SnTh4Y2Se12 (P-1) | r2SCAN+rVV10 | energy of formation: -1.9 eV per atom
Al9ScN10 (P3m1) | r2SCAN | energy of formation: -1.6 eV per atom
boron antimonide (F-43m) | HSE06 | energy of formation: 0.3 eV per atom
SrSbH2TeO7F (P21/c) | r2SCAN | energy of formation: -1.7 eV per atom